Calculated properties

Calculations on MnTi2O5 in #63 with r2SCAN+U yield a B0 of 179 GPa.
Calculations on La2BiO2 in #64 with Slack's formula on r2SCAN+rVV10's elastic constants yield a lattice thermal conductivity at 300 K from the Slack model of 2.6 W/m·K.
With HSE06, we obtain for ordered MgSe0.2S0.8 in #160 a calculated band gap of 3.7 eV.
Calculations on NiCo2(AsO4)2 in #14 with r2SCAN+U (remark: the magnetic order is undecided) yield a net spin moment of 0.2 Bohr magnetons per atom.
Calculations on KCoO2 in #129 (temperature: 300) with r2SCAN+U+rVV10 yield a 4-phonon to total scattering rate ratio τ_4ph⁻¹/τ_tot⁻¹ for heat-carrying modes (phonon BTE, r2SCAN+U, 300 K) of 12.0 % and a phonon mean free path at 50% cumulative lattice thermal conductivity at 300 K (BTE, r2SCAN+U) of 21.2 nm.
Calculations on Fe2Co3Al in P4/mmm with r2SCAN yield a B0 of 203 GPa.
Calculations on ScHfC2(10-14) surface in #166 with PBEsol yield a work function Φ of 4.3 eV.
Calculations on LiN in #62 with r2SCAN yield a calculated band gap of 0.0 eV.
Calculations on MgGeTeO6 in #102 with G0W0 with spin-orbit coupling yield a calculated band gap of 3.9 eV.
Calculations on MnFeN2 in #115 (j: 1.15, double counting: fixed, bands: r2scan, kelvin: 600) with r2SCAN+DMFT at 600 K with J = 1.15 eV and a fixed double counting, paramagnetic, with an assumed rate for phonons yield a ρ (paramagnetic, DMFT, T = 600 K) of 193 μΩ·cm and a Seebeck coefficient S of the paramagnetic phase at T = 600 K from DMFT of -6 μV/K.
With r2SCAN+rVV10, we obtain for BaTe2O6 in Cmcm a net spin moment of 0.0 Bohr magnetons per atom.
With r2SCAN+rVV10, from the elastic constants, we obtain for potassium pentavanadate in #2 a polycrystalline longitudinal sound velocity of 4.00 km s⁻¹, a polycrystalline transverse sound velocity of 1.95 km s⁻¹ and a ΘD (elastic) of 265 K.